| formula | system | functional | remark | result |
|---|---|---|---|---|
| amorphous In-Zn oxide (In:Zn = 2:1) | O atom (neighbours In at 2.17 Å (which has 6 O), In at 2.20 Å (3 O), In at 2.23 Å (6 O), In at 2.34 Å (6 O); 3.5 Å from the defect) at an O vacancy (charge 0; the missing O was bonded to 3 In; nearest metals In at 1.7 Å, In at 1.8 Å, In at 2.8 Å, In at 3.3 Å and In at 3.7 Å) | LAK ΔSCF on r2SCAN geometries | not checked against measurements; a learned potential made the glass | E$_B$(O 1s) − ⟨E$_B$(O 1s, defect-free film)⟩ -0.33 eV |
| a-InGaZnO$_4$ (cooling rate 3 K/ps) | O atom (neighbours Ga at 1.88 Å (which has 5 O), Zn at 1.96 Å (4 O), Zn at 2.02 Å (4 O), In at 2.23 Å (6 O)), defect-free, quenched sample 1 | HSE06 ΔSCF on r2SCAN geometries | not checked against measurements; a learned potential made the glass | E$_B$(O 1s) − ⟨E$_B$(O 1s, defect-free film)⟩ 0.48 eV |
| silanol-terminated SiO$_2$ (α-cristobalite, (101) face) with 4.9 single ≡Si–OH sites per nm² | O atom (in Cl3H2HfO3Ti; bonded to H and Hf; accepting an H bond from O) of the adsorbed product of the step Hf-O-H* + TiCl4 → Hf-O-TiCl3* + HCl (earlier: HfCl4 binds at O-H and loses Cl as HCl, then H2O replaces the grafted group's Cl with OH, releasing HCl (three times)), coverage 0.61 per nm² | PBEsol ΔSCF on r2SCAN+rVV10 geometries | not checked against measurements; the product may have lower forms | O 1s chemical shift referenced to the oxygen atom bonded to 2 H in the free H$_2$O molecule -1.72 eV |
| non-crystalline In-Ga oxide of metal composition In:Ga = 1:1 | O atom (neighbours Ga at 1.88 Å (which has 4 O), Ga at 1.90 Å (4 O), In at 2.09 Å (5 O); 2.52 Å from the defect) at interstitial H (charge -1; as H on metal; nearest metals Ga at 1.6 Å, In at 1.9 Å, Ga at 2.7 Å, In at 2.9 Å and Ga at 3.0 Å) | r2SCAN ΔSCF | not checked against measurements; a learned potential made the glass; usually not the lowest form at this charge; without the cell's charged background, about 0.2 eV higher per unit of positive charge | E$_B$(O 1s) − ⟨E$_B$(O 1s, defect-free film)⟩ 0.22 eV |
| sapphire (Al$_2$O$_3$) | nearest-neighbor $\mathrm{C_{Al}}$–$\mathrm{Zn_{Al}}$ pair, charge 0, atom: O with 1 C at 1.28 Å, 1 Zn at 2.06 Å and 1 Al at 2.20 Å, 1.3 Å from the defect | HSE06 ΔSCF on r2SCAN geometries | such values missed their lab check | change in oxygen 1s binding energy from its perfect-crystal value 2.21 eV |
| non-crystalline In-Ga oxide of metal composition In:Ga = 1:2 | O atom (neighbours Ga at 1.95 Å (which has 5 O), In at 2.10 Å (6 O), In at 2.11 Å (6 O); 3.62 Å from the defect) at an O vacancy (charge 0; the missing O was bonded to 2 In and 1 Ga; nearest metals Ga at 1.6 Å, In at 1.9 Å, In at 2.4 Å, Ga at 3.0 Å and Ga at 3.4 Å) | r2SCAN ΔSCF | not checked against measurements; a learned potential made the glass | E$_B$(O 1s) − ⟨E$_B$(O 1s, defect-free film)⟩ -1.09 eV |
| amorphous Al2O3 on amorphous InGaZnO4 | O atom (bonded to 3 Al at 1.77 to 1.97 Å; 4.0 Å into the amorphous Al2O3 from the interface) in a stack | PBEsol ΔSCF on HSE06 geometries | atoms' shifts narrowly missed their lab check; one small model of the interface; the band offset between the layers probably has the wrong sign | ΔBE(O 1s) vs. the amorphous InGaZnO$_4$ interior mean 1.03 eV; initial-state O 1s core-level shift with respect to the average line position inside the a-InGaZnO$_4$ -0.31 eV; ΔBE(O 1s) from final-state screening (vs. a-InGaZnO$_4$ interior average) 1.34 eV |
| non-crystalline In-Ga oxide of metal composition In:Ga = 3:1 | O atom (neighbours In at 2.04 Å (which has 5 O), In at 2.13 Å (6 O), In at 2.14 Å (6 O), Ga at 2.34 Å (4 O); 2.54 Å from the defect) at an O vacancy holding two H (charge 0; as two H on metals; the missing O was bonded to 1 In and 2 Ga; nearest metals Ga at 1.9 Å, Ga at 2.0 Å, In at 2.3 Å, In at 3.2 Å and Ga at 3.2 Å) | HSE06 ΔSCF on r2SCAN geometries | not checked against measurements; a learned potential made the glass | E$_B$(O 1s) − ⟨E$_B$(O 1s, defect-free film)⟩ -0.13 eV |
| amorphous-phase Ga$_2$O$_3$ | O atom (neighbours Ga at 1.83 Å (which has 4 O), Ga at 1.88 Å (4 O), Ga at 2.01 Å (5 O)), defect-free, quenched sample 4 | r2SCAN ΔSCF | not checked against measurements; a learned potential made the glass | E$_B$(O 1s) − ⟨E$_B$(O 1s, defect-free film)⟩ 0.37 eV |
| a-In–Ga–Zn–O with cation ratio In:Ga:Zn = 1:3:2 | O atom (neighbours Ga at 1.80 Å (which has 4 O), Zn at 1.99 Å (4 O), In at 2.06 Å (4 O); 2.81 Å from the defect) at interstitial H (charge -1; as H on metal; nearest metals In at 1.8 Å, Ga at 2.7 Å, Ga at 2.7 Å, Zn at 2.8 Å and Zn at 2.9 Å) | r2SCAN ΔSCF | not checked against measurements; a learned potential made the glass; usually not the lowest form at this charge; without the cell's charged background, about 0.2 eV higher per unit of positive charge | E$_B$(O 1s) − ⟨E$_B$(O 1s, defect-free film)⟩ -0.55 eV |
| a-HfO$_2$ on a-In$_2$O$_3$ | O atom (bonded to 3 In at 2.05 to 2.16 Å; 2.5 Å from the defect's centre; 2.7 Å into the amorphous In2O3 from the interface) at an O vacancy with added NH (charge +2; 1.3 Å into the amorphous In2O3 from the interface) in a stack | r2SCAN ΔSCF on HSE06 geometries | atoms' shifts narrowly missed their lab check; one small model of the interface; includes a wider rearrangement of the stack | O 1s binding energy shift with respect to the same atom without the defect 0.02 eV |
| Si | nearest-neighbor $\mathrm{F_{i}}$–$\mathrm{O_{i}}$ pair, charge +1, atom: O with 2 Si at 1.61 to 1.66 Å, part of the defect | PBEsol ΔSCF on r2SCAN geometries | such values missed their lab check; one k-point can split like atoms by about 0.3 eV | O 1s core-level binding energy shift relative to interstitial O in charge state 0 0.76 eV |
| non-crystalline In-Ga oxide of metal composition In:Ga = 1:5 | O atom (of a hydroxyl; neighbours Ga at 2.07 Å (which has 5 O), In at 2.24 Å (6 O), In at 2.26 Å (6 O); H at 0.978 Å; 0.98 Å from the defect) at interstitial H (charge +1; as a hydroxyl; nearest metals In at 2.4 Å, Ga at 2.5 Å, In at 2.6 Å, Ga at 3.0 Å and Ga at 3.4 Å) | LAK ΔSCF on r2SCAN geometries | a learned potential made the glass; without the cell's charged background, about 0.2 eV higher per unit of positive charge | E$_B$(O 1s) − ⟨E$_B$(O 1s, defect-free film)⟩ 1.25 eV |
| monoclinic HfO$_2$ | $\mathrm{N_{i}}$, charge -1, on the O site with 3 Hf at 2.04 to 2.14 Å, atom: O with 1 N at 1.51 Å and 3 Hf at 2.20 to 2.30 Å, 1.5 Å from the defect | HSE06 ΔSCF on r2SCAN geometries | such values missed their lab check | O 1s BE shift referenced to the same crystallographic site in the pristine host 1.14 eV; O 1s core-level binding energy shift relative to the average over O sites in the perfect crystal 0.88 eV |
| a-In–Ga–Zn–O with cation ratio In:Ga:Zn = 1:1:4 | O atom (neighbours Zn at 1.95 Å (which has 4 O), In at 2.11 Å (5 O), In at 2.18 Å (5 O), Zn at 2.21 Å (5 O); 2.82 Å from the defect) at an O vacancy (charge +2; the missing O was bonded to 1 In and 3 Zn; nearest metals Zn at 2.4 Å, Zn at 2.4 Å, Zn at 2.4 Å, In at 2.6 Å and Zn at 3.1 Å) | HSE06 ΔSCF on r2SCAN geometries | not checked against measurements; a learned potential made the glass; includes a lasting rearrangement of the glass; without the cell's charged background, about 0.2 eV higher per unit of positive charge | E$_B$(O 1s) − ⟨E$_B$(O 1s, defect-free film)⟩ 0.45 eV |
| SiO$_2$/4H-SiC (polar faces) | O atom (bonded to 1 C at 1.39 Å and 1 Si at 1.64 Å with an angle of 104°; bonded to the added C; 2.0 Å into the amorphous SiO2 from the interface at the C face (000-1) of 4H-SiC) at interstitial C (charge -1; spin moment 1 μB; 1.8 Å into the amorphous SiO2 from the interface at the C face (000-1) of 4H-SiC) in a stack | r2SCAN ΔSCF on HSE06 geometries | atoms' shifts narrowly missed their lab check; one small model of the interface; the mean of any spin-split line | core-level shift (CLS) of O 1s from its mean binding energy inside the pristine (defect-free) amorphous SiO$_2$ -1.14 eV |
| non-crystalline In-Zn oxide of metal composition In:Zn = 1:2 | hydroxyl's O at interstitial H (charge +1) | LAK ΔSCF on r2SCAN geometries | a learned potential made the glass; without the cell's charged background, about 0.2 eV higher per unit of positive charge; some sites aren't minima in HSE06; some sites include a lasting rearrangement of the glass | O 1s ⟨ΔE$_b$⟩ over 8 sites (zero at the mean O binding energy of the film without defects) 1.84 eV; O 1s core-level shift (CLS) from the mean O 1s BE of the defect-free film, minimum across 8 sites 1.35 eV; ΔBE(O 1s) relative to the O mean in the defect-free film (max of 8 sites) 2.52 eV |
| TiN(001)/m-HfO$_2$(010)/TiN(001) stack with 7.5 extra O atoms per nm² | O atom (bonded to 2 Ti at 1.73 to 2.19 Å and 1 Hf at 2.10 Å; 3.0 Å from the defect's centre; 2.1 Å into the monoclinic HfO2(010) from the electrode's outer plane) at Al on Hf's site (3.4 Å into the monoclinic HfO2(010) from the electrode's outer plane) in a stack | PBEsol ΔSCF on r2SCAN geometries | atoms' shifts narrowly missed their lab check; one small model of the interface; the shift's zero is unsure by a few tenths of an eV | O 1s CLS vs. the average BE 3–5.5 Å from the metal in defect-free m-HfO$_2$(010) -0.75 eV; O 1s initial-state BE shift relative to the average for atoms between 3 and 5.5 Å from the metal in pristine monoclinic HfO$_2$(010) 0.05 eV; O 1s core-level shift due to final-state effects, taking as reference the mean line 3 to 5.5 Å from the metal in the defect-free monoclinic HfO$_2$(010) film -0.80 eV |
| bare W(110) | O atom (in C5MoO5; bonded to C, and to W of the surface) of the adsorbed product of the step Mo(CO)6 → Mo(CO)5* + CO*, coverage 0.88 per nm² | RPBE ΔSCF on r2SCAN+rVV10 geometries | not checked against measurements; the product may have lower forms | O 1s XPS chemical shift (work function of the adsorbate-free surface added) from O bound to C in gas-phase molybdenum hexacarbonyl -4.13 eV |
| a-In–Ga–Zn–O with cation ratio In:Ga:Zn = 2:3:1 | O atom (neighbours Zn at 1.97 Å (which has 4 O), Zn at 2.05 Å (6 O), In at 2.08 Å (6 O), In at 2.09 Å (5 O)), defect-free, quenched sample 1 | HSE06 ΔSCF on r2SCAN geometries | not checked against measurements; a learned potential made the glass | E$_B$(O 1s) − ⟨E$_B$(O 1s, defect-free film)⟩ -0.56 eV |
| a-In–Ga–Zn–O with cation ratio In:Ga:Zn = 10:1:1 | O atom (of a hydroxyl; neighbours In at 2.10 Å (which has 6 O), In at 2.20 Å (6 O), In at 2.27 Å (6 O); H at 1.037 Å; 1.04 Å from the defect) at interstitial H (charge +1; as a hydroxyl; nearest metals In at 2.5 Å, In at 2.6 Å, In at 2.8 Å, In at 2.9 Å and In at 2.9 Å) | HSE06 ΔSCF on r2SCAN geometries | a learned potential made the glass; the structure isn't a minimum in HSE06; includes a lasting rearrangement of the glass; without the cell's charged background, about 0.2 eV higher per unit of positive charge | E$_B$(O 1s) − ⟨E$_B$(O 1s, defect-free film)⟩ 0.79 eV |
| non-crystalline Ga-Zn oxide of metal composition Ga:Zn = 1:2 | O atom (neighbours Ga at 1.82 Å (which has 4 O), Zn at 1.93 Å (4 O), Zn at 1.93 Å (4 O); 3.33 Å from the defect) at an O vacancy holding one H (charge +1; as H on metal; the missing O was bonded to 1 Ga and 3 Zn; nearest metals Ga at 1.8 Å, Zn at 1.9 Å, Zn at 2.4 Å, Zn at 3.0 Å and Zn at 3.2 Å) | r2SCAN ΔSCF | not checked against measurements; a learned potential made the glass; without the cell's charged background, about 0.2 eV higher per unit of positive charge | E$_B$(O 1s) − ⟨E$_B$(O 1s, defect-free film)⟩ -0.16 eV |
| a-HfO$_2$ on a-InGaZnO$_4$ | O atom (bonded to 1 Ga at 1.86 Å and 2 Hf at 2.02 to 2.13 Å; 0.7 Å into the amorphous HfO2 from the interface) in a stack | PBEsol ΔSCF on HSE06 geometries | atoms' shifts narrowly missed their lab check; one small model of the interface; the band offset between the layers probably has the wrong sign | ΔBE(O 1s) vs. the amorphous InGaZnO$_4$ interior mean 0.32 eV; initial-state O 1s core-level shift with respect to the average line position inside the a-InGaZnO$_4$ 0.00 eV; ΔBE(O 1s) from final-state screening (vs. a-InGaZnO$_4$ interior average) 0.32 eV |
| SiO2 on Si(001) under 1.5% biaxial tension | O atom (bonded to 2 Si at 1.63 Å with an angle of 151°; 6.0 Å from the defect's centre; 5.0 Å into the amorphous SiO2 from the interface) at interstitial H (charge +1; 4.7 Å into the amorphous SiO2 from the interface) in a stack | HSE06 ΔSCF | atoms' shifts narrowly missed their lab check; one small model of the interface | core-level shift (CLS) of O 1s from its mean binding energy inside the pristine (defect-free) amorphous SiO$_2$ 0.56 eV |